Computed values

Compound & Theory & Remark & Result \\
\hline
amorphous hafnium titanium strontium oxide (Ti/(Hf+Ti+Sr) = 0.27, Sr/(Hf+Ti+Sr) = 0.21) & r2SCAN & a learned potential made the glass & dielectric constant κ (static) 19.1 \\
Co–Ta–Ni–B glass (38 at.% Co, 19 at.% Ta, 18 at.% Ni and 25 at.% B) & r2SCAN & a learned potential made the glass & ρ 10.87 g cm⁻³; mean coordination number ⟨r⟩ 11.8; mean nearest-neighbour bond distance 2.461 angstrom; E_form -0.138 eV/atom \\
amorphous Sn–Si–S (10 at.% Sn, 5 at.% Si and 85 at.% S) & r²SCAN with HSE06's shift & a learned potential made the glass & optical constant n at 1550 nm 2.400 \\
amorphous aluminum scandium hafnium oxide (Sc/(Al+Sc+Hf) = 0.15, Hf/(Al+Sc+Hf) = 0.1) & r2SCAN & a learned potential made the glass & dielectric constant κ (static) 10.7 \\
amorphous YSiAlON (23 at.% Y, 15.9 at.% Si, 2.9 at.% Al, 33.2 at.% O and 25 at.% N) & r²SCAN with HSE06's shift & a learned potential made the glass & calculated Tauc optical gap 4.05 eV; optical constant n at 633 nm 2.043 \\
amorphous tantalum zirconium titanium oxide (Zr/(Ta+Zr+Ti) = 0.2, Ti/(Ta+Zr+Ti) = 0.08) & r²SCAN+rVV10 & a learned potential made the glass & ρ 7.060 g cm⁻³; modulus of elasticity 98.7 GPa; average cation coordination 5.82; mean nearest-neighbour bond distance 1.999 angstrom; E_form -3.16 eV/atom \\
amorphous Hf39Zr39Ti22 oxide & r²SCAN with HSE06's shift & a learned potential made the glass & calculated Tauc optical gap 4.42 eV; optical constant n at 633 nm 2.210 \\
amorphous Hf36Sc26Zr23Al15 oxide & r2SCAN & a learned potential made the glass & dielectric constant κ (static) 19.7 \\
amorphous Al54Sr46 oxynitride with 43% N & r²SCAN+rVV10 & a learned potential made the glass & ρ 3.901 g cm⁻³; modulus of elasticity 98.5 GPa; average cation coordination 4.94; mean nearest-neighbour bond distance 2.283 angstrom; E_form -2.30 eV/atom \\
amorphous Si84Ge16 oxide & r²SCAN with HSE06's shift & a learned potential made the glass & calculated Tauc optical gap 6.26 eV; optical constant n at 633 nm 1.501 \\
amorphous Si–C–O–H (39 at.% Si, 35 at.% C, 10 at.% O and 16 at.% H, 2.355 g/cc) & r2SCAN & a learned potential made the glass & dielectric constant κ (static) 7.84 \\
amorphous tantalum barium titanium zirconium oxide (Ba/(Ta+Ba+Ti+Zr) = 0.19, Ti/(Ta+Ba+Ti+Zr) = 0.17, Zr/(Ta+Ba+Ti+Zr) = 0.12) & r²SCAN with HSE06's shift & a learned potential made the glass & calculated Tauc optical gap 4.68 eV; optical constant n at 633 nm 2.065 \\
amorphous boron zinc oxide (Zn/(B+Zn) = 0.39) & r2SCAN & a learned potential made the glass & dielectric constant κ (static) 7.29 \\
amorphous In74Sn15Si11 oxide & r²SCAN with HSE06's shift & a learned potential made the glass & optical constant n at 633 nm 2.049 \\
amorphous Si0.345B0.5N0.155:H (16 at.% H, 2.162 g/cc) & r²SCAN+rVV10 & a learned potential made the glass & modulus of elasticity 144 GPa; mean coordination number ⟨r⟩ 4.48; mean nearest-neighbour bond distance 1.893 angstrom; E_form -0.0583 eV/atom; pressure (p) -1.0 GPa \\
amorphous tantalum zinc oxide (Zn/(Ta+Zn) = 0.29) & r²SCAN+rVV10 & a learned potential made the glass & ρ 7.443 g cm⁻³; modulus of elasticity 103 GPa; average cation coordination 5.32; mean nearest-neighbour bond distance 1.973 angstrom; E_form -2.76 eV/atom \\